Calculated properties

AgAl in Pmmn, (001) surface, 4.7 Å film by DFT-PBEsol (remark: doubtful) → work function 4.3 eV